## SrRh2Sn2 (P4/nmm), neutral Rh vacancy (5-fold site), 30-atom cell, from the pure elements
DFT-HSE06 results
remark: doubtful: it includes the strain energy of another functional's geometry
defect formation enthalpy ΔHf: 1.48 eV

## Cs2In2As2S, slab cut parallel to the (110) plane, about 12 Å thick (on the ordered crystal's own axes), with K for the outermost Cs
SCAN+rVV10 results
calculated band gap Eg: 1.29 eV

## Y3CuO (Cmcm, orthorhombic)
DFT (LDA) results
average DOS within approximately ±0.4 eV of the Fermi level: 0.786 states/eV per atom

## RePtFe2 (C2/m, monoclinic)
DFT-HSE06 results
remark: not the ground state
average DOS within approximately ±0.4 eV of the Fermi level: 0.551 states/eV per atom
spin polarization near EF: 3.06 %
maximum site-projected spin moment: 3.133 μB

## Ru2TaVO8 (Imm2, orthorhombic)
DFT-r2SCAN results
calculated band gap Eg: 0.00 eV

## D03 Ta3W, (110) face, 4.6 Å film
MGGAC results
calculated band gap Eg: 0.00 eV

## HfPd2Cu (Pmmn, orthorhombic), Nb incorporated on the Hf sublattice, 1 in 8
DFT-PBEsol results
ΔE_sub: 1.22 eV

## TiCo5Al4 (P4/mmm, tetragonal)
PBEsol+DMFT results
largest screened d-shell local moment in the paramagnetic phase: 0.215 μB
largest instantaneous d-shell moment m_inst: 1.592 μB
effective mass enhancement: 1.445

## In3Se (R-3m, rhombohedral), P incorporated on the Se sublattice, 1 in 7
DFT-r2SCAN results
average DOS within approximately ±0.4 eV of the Fermi level: 0.361 states/eV per atom

## LaPtBN (P4/nmm), (100) surface, 3.8 Å film
DFT-HSE06 results
calculated band gap Eg: 0.00 eV
lab value: bulk LaPtBN (P4/nmm): band gap = 0 eV (a metal, no gap)

## ZrTi6Ge4 (R-3m, rhombohedral)
DFT-r2SCAN results
average DOS within approximately ±0.4 eV of the Fermi level: 0.902 states/eV per atom

## Na2LaYSe4 (P2/m, monoclinic)
DFT-HSE06 results
calculated largest spacing between adjacent energy levels near the Fermi level: 2.784 eV
calculated occupied-unoccupied gap: 2.784 eV

## NbMnFeAl (F-43m, cubic), (110) face, 10.4 Å film
DFT-PBEsol results
net magnetic moment μ: 0.47 μ_B/atom

## MgHf2Ni4Al (P-3m1, trigonal)
N12 results
average DOS within approximately ±0.2 eV of the Fermi level: 0.621 states/eV per atom

## ordered Ge0.4Si0.6C (Imm2, orthorhombic)
DFT-PBEsol results
average DOS within approximately ±0.2 eV of the Fermi level: 0.148 states/eV per atom

## In3Al3P2Sb4 (P1, triclinic), neutral Sb vacancy (site 3 of 4), 24-atom cell, from the pure elements
PET-MAD-S 1.6+D3(BJ) (machine-learned potential) results
defect formation enthalpy ΔHf: 2.29 eV

## praseodymium arsenate (I41/a, tetragonal)
DFT-PBEsol results
maximum site-projected spin moment: 1.889 μB

## WPt3CuAg (I4/mmm, tetragonal)
PET-OMAD-S (machine-learned potential) results
formation energy per atom: -0.14 eV/atom

## PtNi3Si4 (P21/m, monoclinic)
DFT-HSE06 results
average DOS within approximately ±0.4 eV of the Fermi level: 0.210 states/eV per atom

## K2PtSb2 (Cmcm, orthorhombic), (100) face, 6.9 Å film
DFT (LDA) results
ionisation energy: 2.44 eV

## magnesium sulfide (P42/mnm, tetragonal), (001) face, 10.2 Å film
vdW-DF-cx results
electron affinity (EA): 2.99 eV

## GdGa2 (P6/mmm, hexagonal), (11-20) face, 8.4 Å film
DFT (LDA) results
average DOS within approximately ±0.2 eV of the Fermi level: 0.943 states/eV per atom
spin polarization near EF: -18.79 %
maximum site-projected spin moment: 6.964 μB

## Ti3B3N (Cmcm, orthorhombic), (001) face, 4.5 Å film
r²SCAN+D3(BJ)-ATM results
vacuum work function: 3.81 eV

## Ba6IrPt2 (R-3, rhombohedral), Ag incorporated on the Ir sublattice, 1 in 4
DFT-r2SCAN results
a: 7.879 angstrom
lattice parameter c: 22.66 angstrom
⟨dNN⟩ (dopant site, 6-fold coordination): 3.344 angstrom
relative change in mean atomic volume: 1.550 %

## Cu3InO6 (C2/m, monoclinic), Hg incorporated on the Cu sublattice (4-fold site), 1 in 9
MS-B86bl results
average DOS within approximately ±0.4 eV of the Fermi level: 0.252 states/eV per atom
spin polarization near EF: -30.90 %
total magnetic moment per cell: 10.87 μB
maximum site-projected spin moment: 0.885 μB

## Pt4S4Se3Te (Pm, monoclinic)
DFT (LDA) results
average DOS within approximately ±0.4 eV of the Fermi level: 0.227 states/eV per atom

## Hg6As3PCl4 (P1, triclinic)
HSE06+D3 results
average distance from P to its 3 nearest neighbors: 2.398 angstrom

## LaIrGe2 (Cmcm, orthorhombic)
DFT-PBEsol results
average DOS within approximately ±0.2 eV of the Fermi level: 0.529 states/eV per atom

## NiAu4Cu2 (I4/mmm, tetragonal)
PET-OMat-S (machine-learned potential) results
polycrystalline shear modulus in the Voigt-Reuss-Hill approximation: 36.84 GPa
VRH-averaged elastic modulus E: 101.0 GPa
elastic stiffness constant C11: 173.0 GPa
elastic stiffness constant C12: 110.9 GPa
elastic stiffness constant C13: 119.0 GPa
elastic stiffness constant C33: 138.6 GPa

## TiSiC2 (Pmc21, orthorhombic), (010) face, 11.9 Å film
DFT-r2SCAN results
ionisation energy: 3.64 eV

## Au4InSi (P-1, triclinic), (100) face, 13.4 Å film
DFT-r2SCAN results
remark: doubtful: it includes the strain energy of another functional's geometry
surface energy per unit area: 0.56 J/m²

## Ta2WTe3S3 (Cm)
r²SCAN+D3(BJ) results
average DOS within approximately ±0.4 eV of the Fermi level: 0.257 states/eV per atom